First-principles data

Calculations on ordered NiIn$_{0.5}$Ga$_{0.5}$ [P4/mmm] with DFT-r2SCAN yield an electrons per atom (filled shells, Ga 4s) of 1.1, a band centre from the Fermi level (filled shells, Ga 4s) of -7.60 eV, an electrons per atom (filled shells, Ga 4p) of 2.4 and a band centre from the Fermi level (filled shells, Ga 4p) of -4.48 eV.

Calculations on KYGa$_{2}$I$_{6}$ [R3] with r²SCAN+rVV10 yield an electrons per atom (filled shells, K 3p) of 6.0, a band centre from the valence band top (filled shells, K 3p) of -14.05 eV, an electrons per atom (filled shells, Y 4d) of 1.8, an electrons per atom (filled shells, Ga 4s) of 1.9, a band centre from the valence band top (filled shells, Ga 4s) of -3.83 eV and an electrons per atom (filled shells, Ga 4p) of 1.1.

Calculations on C$_{16}$H$_{11}$BrCl$_{2}$O$_{2}$ [P-1] with r²SCAN+rVV10 yield an electrons per atom (filled shells, C 2p) of 2.7, a band centre from the valence band top (filled shells, C 2p) of -5.21 eV, an electrons per atom (filled shells, H 1s) of 0.7, a band centre from the valence band top (filled shells, H 1s) of -5.90 eV, an electrons per atom (filled shells, O 2p) of 4.4 and a band centre from the valence band top (filled shells, O 2p) of -3.98 eV.

Calculations on Er3ONS2 [C2/m] with DFT-r2SCAN yield an electrons per atom (filled shells, S 3p) of 4.8 and a band centre from the valence band top (filled shells, S 3p) of -2.17 eV.

Calculations on V$_{4}$Cr$_{3}$ [R-3m] with DFT-r2SCAN yield an electrons per atom (filled shells, V 3d) of 4.0, a band centre from the Fermi level (filled shells, V 3d) of -1.43 eV, an electrons per atom (filled shells, Cr 3d) of 5.2 and a band centre from the Fermi level (filled shells, Cr 3d) of -1.68 eV.

With r²SCAN+U, we obtain for NiIn$_{2}$TiO$_{6}$ [R3] an electrons per atom (filled shells, Ti 3d) of 1.9, a band centre from the valence band top (filled shells, Ti 3d) of -3.29 eV, an electrons per atom (filled shells, O 2p) of 5.0 and a band centre from the valence band top (filled shells, O 2p) of -2.46 eV.

Calculations on LiPbCeBr6 [P-31c] with r²SCAN+U yield an electrons per atom (filled shells, Pb 6s) of 2.0, a band centre from the valence band top (filled shells, Pb 6s) of -7.29 eV, an electrons per atom (filled shells, Pb 6p) of 1.3, an electrons per atom (filled shells, Ce 5d) of 1.6, an electrons per atom (filled shells, Ce 4f) of 1.2 and a band centre from the valence band top (filled shells, Ce 4f) of -0.13 eV.

With DFT-r2SCAN, we obtain for KAgTeF$_{6}$ [P3] an electrons per atom (filled shells, Te 5p) of 1.5, a band centre from the valence band top (filled shells, Te 5p) of -5.67 eV, an electrons per atom (filled shells, F 2p) of 5.6 and a band centre from the valence band top (filled shells, F 2p) of -3.63 eV.

Calculations on magnesiotaaffeite-2N'2S (Mg$_{3}$BeAl$_{8}$O$_{16}$) with DFT-r2SCAN yield an electrons per atom (filled shells, Al 3p) of 0.7, a band centre from the valence band top (filled shells, Al 3p) of -3.24 eV, an electrons per atom (filled shells, O 2p) of 5.2 and a band centre from the valence band top (filled shells, O 2p) of -2.18 eV.

With r²SCAN+rVV10, we obtain for NdSb [P4/mmm] an electrons per atom (filled shells, Nd 5d) of 2.2, a band centre from the Fermi level (filled shells, Nd 5d) of -2.28 eV, an electrons per atom (filled shells, Sb 5s) of 1.6, a band centre from the Fermi level (filled shells, Sb 5s) of -9.41 eV, an electrons per atom (filled shells, Sb 5p) of 3.6 and a band centre from the Fermi level (filled shells, Sb 5p) of -2.68 eV.

With r²SCAN+rVV10, we obtain for SbNH$_{3}$F$_{6}$ [C2/c] an electrons per atom (filled shells, Sb 5s) of 0.6, a band centre from the valence band top (filled shells, Sb 5s) of -6.60 eV, an electrons per atom (filled shells, Sb 5p) of 0.8, a band centre from the valence band top (filled shells, Sb 5p) of -3.40 eV, an electrons per atom (filled shells, N 2p) of 3.7 and a band centre from the valence band top (filled shells, N 2p) of -5.99 eV.

With r²SCAN+rVV10, we obtain for C14H12ClCoN11 [P21] an electrons per atom (filled shells, Co 3d) of 7.2, a band centre from the valence band top (filled shells, Co 3d) of -1.81 eV, an electrons per atom (filled shells, C 2p) of 2.5, a band centre from the valence band top (filled shells, C 2p) of -5.97 eV, an electrons per atom (filled shells, N 2p) of 3.6 and a band centre from the valence band top (filled shells, N 2p) of -5.57 eV.

With DFT-r2SCAN, we obtain for Sr$_{3}$Au$_{4}$In$_{2}$Ga$_{2}$ [P-3m1] an electrons per atom (filled shells, Au 5d) of 9.7, a band centre from the Fermi level (filled shells, Au 5d) of -4.77 eV, an electrons per atom (filled shells, In 5s) of 1.5, a band centre from the Fermi level (filled shells, In 5s) of -5.21 eV, an electrons per atom (filled shells, In 5p) of 2.1 and a band centre from the Fermi level (filled shells, In 5p) of -2.89 eV.

With DFT-r2SCAN, we obtain for MgCuZn$_{11}$ [C2/m] an electrons per atom (filled shells, Cu 3d) of 9.8, a band centre from the Fermi level (filled shells, Cu 3d) of -3.73 eV, an electrons per atom (filled shells, Zn 3d) of 10 and a band centre from the Fermi level (filled shells, Zn 3d) of -7.93 eV.

With DFT-r2SCAN, we obtain for CaAu$_{2}$Zn$_{2}$In [P-3m1] an electrons per atom (filled shells, In 5p) of 3.0 and a band centre from the Fermi level (filled shells, In 5p) of -3.56 eV.

Calculations on CaAuAl [P-62m] with DFT-r2SCAN yield an electrons per atom (filled shells, Au 5d) of 9.7, a band centre from the Fermi level (filled shells, Au 5d) of -5.23 eV, an electrons per atom (filled shells, Al 3p) of 2.7 and a band centre from the Fermi level (filled shells, Al 3p) of -2.76 eV.